First-principles data

| Formula | System | Theory | Remark | log10 of the reactive sticking coefficient at 300 °C, neglecting site blocking by the layer |
|---|---|---|---|---|
| reaction Mo(CH2CHCH2)Cp(CO)2* → Mo(CH2CHCH2)(CO)2* + (Cp)* on Mo(110) precovered with 11.4 H per nm² | 1.75 nm² of surface per periodic cell | harmonic transition-state theory on rev-vdW-DF2 | this method missed its lab check on clean surfaces' barriers; a lower path may have been missed; only an estimate, as no saddle converged; may be too fast, as any rise to the separated fragments isn't counted; DFT didn't follow the whole path | -7.1 |
| bond scission CH3CH2OH(a) → CH3CH2O(a) + H(a) on Ru(0001) with an ethylbenzene adlayer of 1.3 molecules/nm² | 1.59 nm² cell, PhEt: ethylbenzene | harmonic transition-state theory on RPBE//rev-vdW-DF2 | any barrier to entering the layer is left out | -11.3 |